Calculated properties

otherwise bare Ge(001)-(2×1), reaction AsH* → As* + H* (decomposition of an adsorbed fragment; the group's H moves to a surface Ge atom that is three or more bonds from its site) bridging neighbouring atoms of two dimers in one row (Ge and Ge), cell cross-section 2.56 nm² parallel to the surface / r2SCAN+rVV10 (remark: its electronic state is in doubt; other bonds change too; the surface rearranged as it relaxed) / H-Ge distance at the transition state (a bond that the reaction forms): 1.88 Å / As-H distance at the transition state (a bond that the reaction breaks): 1.92 Å / lower bound on the transition state's imaginary frequency: 903 cm-1